Calculated properties

crystal; space group; system; functional; C_Q(¹¹⁵In) [MHz]; EFG asymmetry parameter η; net spin within the atom's Voronoi cell [electrons]
bixbyite In2O3; Ia-3; Pd on In's site, charge 0, spin 1/2, on the In site with 6 O at a mean 2.18 Å, about Ci symmetry, nucleus: In with 6 O at 2.13 to 2.23 Å, 3.32 Å from the atom with the most spin, mean of 2 alike; HSE06; 124; 0.78; 0.000